DFT results

When KBaHgAs (F-43m) is calculated with r²SCAN shifted to the HSE06 gap with spin–orbit coupling, the long-wavelength refractive index is 3.86, the ε<sub>∞</sub> is 14.9, the index of refraction n for 589 nm light is 4.43, the threshold energy for direct absorption of 1 per micrometer is 1.24 eV, the theoretical absorption onset relative to the band gap is 0.21 eV and the threshold energy for direct absorption of 10 per micrometer is 1.34 eV.
We ran r²SCAN shifted to the HSE06 gap with spin–orbit coupling on CsPbPO<sub>4</sub> (No. 62) and found that its long-wavelength refractive index is 1.81, its ε<sub>∞</sub> is 3.29, its index of refraction n for 589 nm light is 1.85, its optical anisotropy Δn in the long-wavelength limit is 0.026, its birefringence (λ = 589 nm) is 0.030 and its Abbe coefficient is 31.
We ran r²SCAN shifted to the HSE06 gap with spin–orbit coupling on K2UO2Se2 (C2/m) and found that its long-wavelength refractive index is 2.17, its ε<sub>∞</sub> is 4.72, its index of refraction n for 589 nm light is 2.65, its optical anisotropy Δn in the long-wavelength limit is 0.478, its birefringence (λ = 589 nm) is 1.185 and its threshold energy for direct absorption of 1 per micrometer is 2.02 eV.
We ran r²SCAN shifted to the HSE06 gap on PmNpO4 (P4/mbm) and found that its long-wavelength refractive index is 2.16, its ε<sub>∞</sub> is 4.68, its index of refraction n for 589 nm light is 2.23, its optical anisotropy Δn in the long-wavelength limit is 0.017, its birefringence (λ = 589 nm) is 0.032 and its Abbe coefficient is 23.
We ran r²SCAN+rVV10 shifted to the HSE06 gap on Ag<sub>3</sub>VSe<sub>4</sub> (No. 31) and found that its long-wavelength refractive index is 3.32, its ε<sub>∞</sub> is 11.0, its index of refraction n for 589 nm light is 3.57, its optical anisotropy Δn in the long-wavelength limit is 0.085, its birefringence (λ = 589 nm) is 0.604 and its threshold energy for direct absorption of 1 per micrometer is 1.39 eV.
We ran r²SCAN+rVV10 shifted to the HSE06 gap on TaP<sub>4</sub>S<sub>5</sub>Cl<sub>5</sub> (No. 2) and found that its long-wavelength refractive index is 2.24, its ε<sub>∞</sub> is 5.02, its index of refraction n for 589 nm light is 2.36, its optical anisotropy Δn in the long-wavelength limit is 0.176, its birefringence (λ = 589 nm) is 0.213 and its Abbe coefficient is 12.
We ran r²SCAN+rVV10 shifted to the HSE06 gap on Bi<sub>2</sub>Te<sub>2</sub>S (No. 160) and found that its long-wavelength refractive index is 4.51, its ε<sub>∞</sub> is 20.3, its index of refraction n for 589 nm light is 6.46, its optical anisotropy Δn in the long-wavelength limit is 0.256, its birefringence (λ = 589 nm) is 0.625 and its threshold energy for direct absorption of 1 per micrometer is 1.35 eV.
When C<sub>8</sub>H<sub>7</sub>N<sub>3</sub>O<sub>4</sub> (No. 2) is calculated with r²SCAN+rVV10 shifted to the HSE06 gap, the long-wavelength refractive index is 1.81, the ε<sub>∞</sub> is 3.27, the index of refraction n for 589 nm light is 1.86, the optical anisotropy Δn in the long-wavelength limit is 0.514, the birefringence (λ = 589 nm) is 0.572 and the Abbe coefficient is 19.
When BaZnMnTe<sub>3</sub> (No. 63) is calculated with r²SCAN+rVV10 shifted to the HSE06 gap, the long-wavelength refractive index is 2.80, the ε<sub>∞</sub> is 7.84, the index of refraction n for 589 nm light is 3.13, the optical anisotropy Δn in the long-wavelength limit is 0.110, the birefringence (λ = 589 nm) is 0.185 and the threshold energy for direct absorption of 1 per micrometer is 2.33 eV.
When K4CePu3O12 (P-1) is calculated with r²SCAN shifted to the HSE06 gap, the long-wavelength refractive index is 2.17, the ε<sub>∞</sub> is 4.73, the index of refraction n for 589 nm light is 2.32, the optical anisotropy Δn in the long-wavelength limit is 0.086, the birefringence (λ = 589 nm) is 0.183 and the threshold energy for direct absorption of 1 per micrometer is 2.63 eV.
We ran r²SCAN shifted to the HSE06 gap with spin–orbit coupling on LiAlI<sub>4</sub> (lithium tetraiodoaluminate) (No. 82) and found that its long-wavelength refractive index is 1.92, its ε<sub>∞</sub> is 3.70, its index of refraction n for 589 nm light is 1.98, its optical anisotropy Δn in the long-wavelength limit is 0.001, its birefringence (λ = 589 nm) is 0.000 and its Abbe coefficient is 23.
When CsZnRuF<sub>6</sub> (No. 74) is calculated with r²SCAN shifted to the HSE06 gap, the long-wavelength refractive index is 1.58, the ε<sub>∞</sub> is 2.51, the index of refraction n for 589 nm light is 1.61, the optical anisotropy Δn in the long-wavelength limit is 0.035, the birefringence (λ = 589 nm) is 0.054 and the threshold energy for direct absorption of 1 per micrometer is 2.99 eV.
When NaCuO (I4/mmm) is calculated with r²SCAN shifted to the HSE06 gap, the long-wavelength refractive index is 2.01, the ε<sub>∞</sub> is 4.02, the index of refraction n for 589 nm light is 2.14, the optical anisotropy Δn in the long-wavelength limit is 0.118, the birefringence (λ = 589 nm) is 0.171 and the Abbe coefficient is 8.4.
We ran r²SCAN shifted to the HSE06 gap on TlLa<sub>2</sub>IO<sub>8</sub> (No. 12) and found that its long-wavelength refractive index is 1.99, its ε<sub>∞</sub> is 3.96, its index of refraction n for 589 nm light is 2.04, its optical anisotropy Δn in the long-wavelength limit is 0.204, its birefringence (λ = 589 nm) is 0.224 and its Abbe coefficient is 29.
We ran r²SCAN+rVV10 shifted to the HSE06 gap on Tl<sub>2</sub>SrBe<sub>2</sub>F<sub>8</sub> (No. 5) and found that its long-wavelength refractive index is 1.68, its ε<sub>∞</sub> is 2.81, its index of refraction n for 589 nm light is 1.70, its optical anisotropy Δn in the long-wavelength limit is 0.029, its birefringence (λ = 589 nm) is 0.036 and its Abbe coefficient is 37.
We ran r²SCAN shifted to the HSE06 gap on BiCuOS (bismuth copper oxysulfide) (No. 129) and found that its long-wavelength refractive index is 3.08, its ε<sub>∞</sub> is 9.47, its index of refraction n for 589 nm light is 3.51, its optical anisotropy Δn in the long-wavelength limit is 0.140, its birefringence (λ = 589 nm) is 0.038 and its threshold energy for direct absorption of 1 per micrometer is 1.60 eV.
We ran r²SCAN+U+rVV10 shifted to the HSE06 gap on C12H18Co3N4O18 (P-1) and found that its long-wavelength refractive index is 1.76, its ε<sub>∞</sub> is 3.10, its index of refraction n for 589 nm light is 1.82, its optical anisotropy Δn in the long-wavelength limit is 0.354, its birefringence (λ = 589 nm) is 0.401 and its Abbe coefficient is 14.
We ran r²SCAN+rVV10 shifted to the HSE06 gap on Sn<sub>2</sub>Sb<sub>2</sub>Se<sub>5</sub> (No. 164) and found that its long-wavelength refractive index is 5.50, its ε<sub>∞</sub> is 30.2, its index of refraction n for 589 nm light is 5.22, its optical anisotropy Δn in the long-wavelength limit is 0.232, its birefringence (λ = 589 nm) is 1.702 and its threshold energy for direct absorption of 1 per micrometer is 0.60 eV.
When C<sub>17</sub>H<sub>10</sub>F<sub>4</sub>N<sub>2</sub> (No. 2) is calculated with r²SCAN+rVV10 shifted to the HSE06 gap, the long-wavelength refractive index is 1.94, the ε<sub>∞</sub> is 3.76, the index of refraction n for 589 nm light is 2.09, the optical anisotropy Δn in the long-wavelength limit is 0.787, the birefringence (λ = 589 nm) is 1.032 and the threshold energy for direct absorption of 1 per micrometer is 2.92 eV.
We ran r²SCAN shifted to the HSE06 gap on YCuSe2 (Pnma) and found that its long-wavelength refractive index is 2.73, its ε<sub>∞</sub> is 7.47, its index of refraction n for 589 nm light is 3.06, its optical anisotropy Δn in the long-wavelength limit is 0.130, its birefringence (λ = 589 nm) is 0.242 and its threshold energy for direct absorption of 1 per micrometer is 2.53 eV.
We ran r²SCAN+rVV10 shifted to the HSE06 gap on Cs2NaErBr6 (Fm-3m) (remark: 4f levels left out) and found that its long-wavelength refractive index is 1.76, its ε<sub>∞</sub> is 3.10, its index of refraction n for 589 nm light is 1.79, its Abbe coefficient is 34, its threshold energy for direct absorption of 1 per micrometer is 5.81 eV and its theoretical absorption onset relative to the band gap is 0.19 eV.
We ran r²SCAN+rVV10 shifted to the HSE06 gap on GaC<sub>3</sub>NH<sub>12</sub> (No. 160) and found that its long-wavelength refractive index is 1.58, its ε<sub>∞</sub> is 2.49, its index of refraction n for 589 nm light is 1.60, its optical anisotropy Δn in the long-wavelength limit is 0.010, its birefringence (λ = 589 nm) is 0.010 and its Abbe coefficient is 46.
When Rb<sub>2</sub>SrCr<sub>2</sub>O<sub>8</sub> (No. 166) is calculated with r²SCAN shifted to the HSE06 gap, the long-wavelength refractive index is 1.92, the ε<sub>∞</sub> is 3.70, the index of refraction n for 589 nm light is 1.98, the optical anisotropy Δn in the long-wavelength limit is 0.003, the birefringence (λ = 589 nm) is 0.006 and the Abbe coefficient is 21.
We ran r²SCAN shifted to the HSE06 gap on blödite-type Na<sub>2</sub>Zn(SO<sub>4</sub>)<sub>2</sub>·4H<sub>2</sub>O and found that its long-wavelength refractive index is 1.53, its ε<sub>∞</sub> is 2.34, its index of refraction n for 589 nm light is 1.54, its optical anisotropy Δn in the long-wavelength limit is 0.010, its birefringence (λ = 589 nm) is 0.011 and its Abbe coefficient is 84. Experimentally, it has a refractive index of 1.511 (at 589 nm, middle principal value).